DFT results

We ran HSE06 hybrid DFT on copper substituting for platinum (CuPt) in PtBaP$_2$ (space group P2/m) (1 in 8) and found that its substitution energy E$_{sub}$ is 2.2 eV. We ran HSE06 hybrid DFT on aluminum substituting for platinum (AlPt) in In$_3$Pt$_2$ (space group P-3m1) (1 in 12) (remark: doubtful: it includes the strain energy of another functional's geometry) and found that its substitution energy E$_{sub}$ is 2.0 eV. We ran DFT-LDA on silver substituting for zinc (AgZn) (site 2 of 2) in Zn$_2$HgCdTe$_4$ (space group R3m) (1 in 8) (remark: doubtful: it includes the strain energy of another functional's geometry) and found that its substitution energy E$_{sub}$ is 1.0 eV. When arsenic substituting for selenium (AsSe) (site 2 of 2) in Cu$_2$LuLaO$_2$Se$_2$ (space group P4mm) (1 in 8) is calculated with DFT (PBEsol), the substitution energy E$_{sub}$ is 1.1 eV. We ran DFT-LDA on indium substituting for tin (InSn) in SnGe$_2$ (space group I4$_1$/amd) (1 in 10) and found that its substitution energy E$_{sub}$ is 0.4 eV. We ran DFT (PBEsol) on cadmium substituting for zinc (CdZn) in InZnLa (space group P6$_3$mc) (1 in 8) and found that its substitution energy E$_{sub}$ is 0.0 eV. When sulfur substituting for arsenic (SAs) in ZnKAs (space group P-6m2) (1 in 12) is calculated with AM05 (remark: doubtful: it includes the strain energy of another functional's geometry), the substitution energy E$_{sub}$ is -0.2 eV. When Cd substituting for Tl in Tl2PdCl3Br (space group Amm2) (1 in 8) is calculated with HSE06 hybrid DFT, the substitution energy E$_{sub}$ is 1.5 eV.